First-principles data

1. Ti2ZrTaW4Si4 [Amm2]: PET-MAD-S 1.6 (machine-learned potential) bulk elastic modulus 202 GPa
2. lutetium chromium aluminum oxide (LuCr2AlO6) [R3]: MACE-MPA-0+D3(BJ) (machine-learned potential) bulk elastic modulus 211 GPa
3. lead lanthanum bismuth oxide (Pb2LaBiO6) [C2/m]: PBEsol bulk elastic modulus 87 GPa
4. intermetallic WRe4Al [F-43m]: PBEsol bulk elastic modulus 295 GPa
5. lithium beryllium silicide (Li2BeSi) [F-43m]: PET-OMAD-S (machine-learned potential) bulk elastic modulus 65 GPa
6. HfZrZn12In2 [I4/mmm]: r2SCAN bulk elastic modulus 85 GPa
7. intermetallic Ca8Mg6AlCd [Cmmm]: SevenNet-l3i5 (machine-learned potential) bulk elastic modulus 27 GPa
8. intermetallic ZrAg3 [P4/nmm]: PET-MAD-S 1.6 (machine-learned potential) bulk elastic modulus 84 GPa
9. NaAcPb2S4 [Cmme]: PET-OMat-S+D3(BJ) (machine-learned potential) bulk elastic modulus 53 GPa
10. LiAgSO4 [I-4]: MACE-MPA-0 (machine-learned potential) bulk elastic modulus 40 GPa
11. scandium niobium fluoride (ScNbF8) [Amm2]: PET-MAD-S 1.6+D3(BJ) (machine-learned potential) bulk elastic modulus 44 GPa
12. Zn8Sn [I4/mmm], on the lattice of Cu8Sn: r2SCAN bulk elastic modulus 220 GPa